DFT results

* Cl-saturated Ge(111) (one Cl bonded to each top Ge atom) after 9.6 Cl per nm² has been adsorbed, reaction Cl(g) → Cl(surface), periodic surface cell, 1.25 nm² in area: r2SCAN+rVV10 (remark: this method missed its lab check on metals; a rebuilt layer, which a real surface needn't reach) cumulative average reaction energy up to this coverage, starting from zero -2.50 eV
* Si(100) slab with F surface coverage of 13.5 atoms per square nanometre, built from the bare p(2×2) surface with buckled dimers, reaction F(g) → F(surface), periodic surface cell, 1.18 nm² in area: RPBE//r2SCAN+rVV10 (remark: r2SCAN+rVV10 missed its lab check on metals; a rebuilt layer, which a real surface needn't reach) cumulative average reaction energy up to this coverage, starting from zero -5.03 eV